First-principles data

Within PBEsol on r2SCAN geometries, Rh interstitial in a-ZrO2 (charge 0, mean over cells) (remark: not checked against measurements; a learned potential made the glass) is found to have a barrier for 10 Å migration out of its deepest site of 1.86 eV.
An O atom (bonded to 1 In and 2 Ga; 3.47 Å from the defect) at an O vacancy with one H 3.7 Å away (charge -1; as H on metal; the missing O was bonded to 1 In, 1 Ga and 1 Zn; the metals nearest to the vacant site are In at 2.2 Å, In at 2.6 Å, Ga at 3.3 Å, Zn at 3.6 Å and Ga at 3.8 Å) in amorphous In-Ga-Zn oxide (In:Ga:Zn = 2:1:1) was studied in r2SCAN (remark: not checked against measurements; a learned potential made the glass; it may ionize in a larger cell; metals trap two of the electrons, and in HSE06 such forms are almost never as stable as charge +1; includes a lasting rearrangement of the glass; without the cell's charged background, about 0.2 eV higher per unit of positive charge; with the core hole its sign may differ), where its O 1s binding energy shift without final-state effects, relative to the O average in the defect-free film equals 0.31 eV and its initial-state O 1s core-level binding energy shift relative to the same atom in the defect-free structure equals -0.06 eV.